DFT results

B2 CoFe [Pm-3m], (110) surface, 4.0 Å film; GGA-PBE; magnetization M 2.26 Bohr magnetons per atom
L11 NiCu [#166], (11-20) facet, 6.2 Å film; RPBE (remark: doubtful); magnetization M 0.20 Bohr magnetons per atom
heideite (FeTi₂S₄); GGA-PBE; magnetization M 0.32 Bohr magnetons per atom
MoCo2B4, (001) film, about 12 Å thick, with Mn for the outermost Co; GGA-PBEsol; magnetization M 0.14 Bohr magnetons per atom
Fe₆AlAsN₂ [#121], (100) facet, 7.8 Å film; GGA-PBEsol; magnetization M 0.95 Bohr magnetons per atom
NiAs-type CrSb [P63/mmc], (11-20) surface, 5.9 Å film; LDA; magnetization M 1.52 Bohr magnetons per atom
Ta₂CrWN₄ [#6]; GGA-PBE; magnetization M 0.20 Bohr magnetons per atom
NbMnGe₄, (100)-oriented film, about 8 Å thick ({001} on the underlying tetragonal axes), with Sn for the outermost Ge; r²SCAN; magnetization M 0.46 Bohr magnetons per atom
FePtNi [#156], (11-20) facet, 4.0 Å film; r²SCAN; magnetization M 1.50 Bohr magnetons per atom
CoPt2Cu [Pmmm], (110) surface, 4.3 Å film; GGA-PBEsol; magnetization M 0.71 Bohr magnetons per atom
NiO [#225], (110) facet, 4.5 Å film; GGA-PBE (remark: not the ground state; doubtful); magnetization M 0.07 Bohr magnetons per atom
FeTe₂, (010)-oriented film, about 9 Å thick, with S for the outermost Te; LDA; magnetization M 0.00 Bohr magnetons per atom
Li4SbVO6 [C2]; GGA-PBE; magnetization M 0.17 Bohr magnetons per atom
RhCo [Amm2], (010) surface, 5.5 Å film; r²SCAN; magnetization M 1.54 Bohr magnetons per atom
HfVS₄ [#10]; r2SCAN+rVV10; magnetization M 0.17 Bohr magnetons per atom
CrSBr [#59], nanosheet, 2 layers; PBE+rVV10L+U; magnetization M 1.00 Bohr magnetons per atom
CoPd [C2/m], (001) surface, 8.7 Å film; BLYP; magnetization M 1.11 Bohr magnetons per atom
L12 Ni₃Pd, (111) facet, 4.2 Å film; WC; magnetization M 0.62 Bohr magnetons per atom
TiRuO₄ [#65], (010) facet, 13.2 Å film; r²SCAN; magnetization M 0.33 Bohr magnetons per atom
PbMnCl₂I₂ [#10], nanosheet, 2 layers; HSE06; magnetization M 0.83 Bohr magnetons per atom
CoPtB [#69]; GGA-PBE; magnetization M 0.38 Bohr magnetons per atom
Mn₂FeO₆ [#64], nanosheet, 1 layer; PBE+D3(BJ) (remark: not the ground state); magnetization M 0.89 Bohr magnetons per atom
Co [Fm-3m], (111) surface, 12.0 Å film; LDA; magnetization M 1.67 Bohr magnetons per atom
CsCl-type SiCo [Pm-3m], (110) surface, 9.8 Å film; GGA-PBE; magnetization M 0.23 Bohr magnetons per atom